an O vacancy with added N near the interface of amorphous Al2O3 on amorphous In3GaZn2O8, 6.7 Å into the amorphous In3GaZn2O8 from interface 2 by HISS (remark: one site in one model; includes a wider rearrangement of the stack; an unsure charge correction; its depth differs with its charge; the same calculation in HSE06 missed its lab check) -> trap energy ET − EV for the +5/+4 transition, with respect to the a-In3GaZn2O8 valence band 1.06 eV
interstitial O atom in the vicinity of the a-HfO2/a-In3GaZn2O8 interface, 5.1 Å into the amorphous HfO2 from interface 1, bonded to 3 Hf + 1 O at charge +2, bonded to 3 Hf at charge -2 by HSE (remark: one site in one model; includes a wider rearrangement of the stack; the defect moves or rebonds away from this site; this method missed its lab check) -> trap energy ET − EV for the 0/-2 transition, with respect to the a-In3GaZn2O8 valence band 1.13 eV, thermodynamic transition level (0/-2), energy below the conduction band minimum of amorphous In3GaZn2O8 1.13 eV, trap energy ET − EV for the 0/-2 transition, with respect to the a-HfO2 valence band 1.57 eV, thermodynamic transition level (0/-2), energy below the conduction band minimum of amorphous HfO2 3.98 eV